Calculated properties

CuLaTeS (space group #14), neutral copper vacancy (V(Cu)), Cu-rich chemical potentials; r²SCAN+rVV10; formation energy E_f: 0.34 eV
Nd2BaS4 (space group #62), neutral sulfur vacancy (V(S)), S-rich chemical potentials; r²SCAN+rVV10; formation energy E_f: 4.38 eV
BaNi2As2O8 (space group #148), neutral oxygen vacancy (V(O)), O-rich chemical potentials; r2SCAN; formation energy E_f: 2.35 eV
ZnMg2Te3 (space group #9), neutral tellurium vacancy (V(Te)), Te-rich chemical potentials; r²SCAN+rVV10; formation energy E_f: 3.69 eV
shandite SnInCo3S2, neutral indium vacancy (V(In)), In-rich chemical potentials; r2SCAN; formation energy E_f: 2.73 eV
SmLiO2 (space group #14), neutral oxygen vacancy (V(O)), O-rich chemical potentials; r2SCAN; formation energy E_f: 6.94 eV
orthorhombic Bi2SiO5 (space group #36), neutral bismuth vacancy (V(Bi)), Bi-rich chemical potentials; r2SCAN; formation energy E_f: 6.17 eV
Hf5NaN6 (space group #12), neutral nitrogen vacancy (V(N)), N-rich chemical potentials; r2SCAN; formation energy E_f: 4.03 eV